Simulation summary

r²SCAN gives Au replacing Cd in Cd₂SrPAs [P4mm, no. 99] (substituted fraction x = 1/12) a length of lattice vector a of 4.382 Å, a c of 7.233 Å, an average distance from the dopant site to its 8 nearest neighbors of 3.077 Å and a relative change in mean atomic volume of -0.723 %. HSE06@PBE gives a SnCs₂I₆(111) slab [Fm3̄m, no. 225] (d_slab = 13.9 Å) an electron affinity (EA) of 5.16 eV. GGA-PBEsol gives a neutral native Ti interstitial in NZP-type Ti₄CaP₆O₂₄ (35-site supercell) (remark: doubtful) a total spin moment per cell of 0.142 μ_B and a maximum local spin moment of 1.441 μ_B. GGA-PBE predicts that TaSi5C6 [P3m1] has a length of lattice vector a of 3.134 Å and a c of 15.71 Å. GGA-PBEsol predicts that Mo replacing In (site 2 of 2) in c-In₂O₃ (substituted fraction x = 1/16) (remark: doubtful: the moment doesn't fit the electron count, so bands are partly filled on this k-mesh) has a total spin moment per cell of 2.041 μ_B and a maximum local spin moment of 1.771 μ_B. Experimentally, TiHfO4 (orthorhombic, Pbcn) has an optical gap of 3.42 eV (film, as deposited, indirect allowed transition, XPS Hf:Ti 0.48:0.52, optical absorption). vdW-DF gives TiHfO₄ [Pmc2₁, no. 26] a theoretical largest Eg near the Fermi energy of 2.783 eV and a theoretical gap between the highest occupied and lowest unoccupied levels of 2.783 eV. When Fe2B (I4/mcm) is measured, the band gap is 0 eV (a metal, no gap). BLYP gives CuAl2-type Fe₂B a theoretical band gap of 0.00 eV. r²SCAN predicts that a C₄Si(101̄1) slab [R3̄m, no. 166] (d_slab = 9.5 Å) has a theoretical band gap of 0.00 eV. PET-OMat-S (machine-learned potential) predicts that Ga₄SbAs₂P [P4̄2m, no. 111] has a cell volume per atom of 24.6 Å³/atom. r²SCAN gives As replacing Te in SnPbSTe [R3m, no. 160] (substituted fraction x = 1/7) (remark: doubtful) a substitutional energy of 1.05 eV. GGA-PBE predicts that a (110)-oriented film of FeCo (ca. 12 Å thick, outermost iron exchanged for ruthenium) has an electron work function of 4.87 eV. PET-OMat-S+D3(BJ) (machine-learned potential) gives a two-dimensional crystal of WSSe [R3m, no. 160] (4 layers thick) a cleavage energy of 0.58 J m⁻². MACE-MPA-0 (machine-learned potential) predicts that a neutral missing Y atom in Al₂YLaO₆ [R32, no. 155] (relative to the pure elements, supercell of 40 atoms) has a formation energy of 11.10 eV. GGA-PBE gives an AlKF₄(100) slab [I4̄m2, no. 119] (d_slab = 14.6 Å) a mean nearest-neighbor separation of 1.875 Å, a film thickness t from the outermost nuclear positions of 13.85 Å and a shortest interatomic distance d_min of 1.679 Å. revPBE predicts that a Ta₂As₃P(010) slab [Cm, no. 8] (d_slab = 5.0 Å) has an electron work function of 4.35 eV. rSCAN predicts that Sr₆Si₄Sb₇Se [P1, no. 1] (dopants on mutually distant sites) has a theoretical largest Eg near the Fermi energy of 0.827 eV and a theoretical gap between the highest occupied and lowest unoccupied levels of 0.000 eV. GGA-PBEsol gives the (100) surface of Ga2Al3Sb5 [C2] (14.6 Å film) an electron affinity (EA) of 4.19 eV. PBE+D3(BJ) gives a two-dimensional crystal of PtAsBr [P3m1, no. 156] (3 layers thick) a cleavage energy of 0.51 J m⁻². r²SCAN predicts that a neutral missing Al atom in C15 Al₂Ca (24-site supercell) has a N(E) within ~0.4 eV of EF of 0.455 states/eV per atom. GFN1-xTB (tight binding) predicts that CuAu-ordered AlGaAs₂ [P4̄m2, no. 115] has a cell volume per atom of 22.8 Å³/atom. GGA-PBEsol gives a neutral Nb antisite on the W site in MoWNb [P3m1, no. 156] (27-site supercell) a N(E) within ~0.4 eV of EF of 0.516 states/eV per atom. PBE+D3(BJ) predicts that an antifluorite Rb₂Se(111) slab [Fm3̄m, no. 225] (d_slab = 4.6 Å) has a specific surface energy of 0.22 J m⁻². GGA-PBEsol predicts that Ti replacing Ga (site 1 of 4) in AlGa₄InP₆ [P3m1, no. 156] (substituted fraction x = 1/12) has a total spin moment per cell of 1 μ_B and a maximum local spin moment of 0.655 μ_B. r²SCAN+D3(BJ) predicts that Si replacing Ga (site 1 of 4) in δ-GaSe [P6₃mc, no. 186] (4.17% Si doping) (remark: doubtful) has a total spin moment per cell of 0.079 μ_B and a maximum local spin moment of 0.005 μ_B.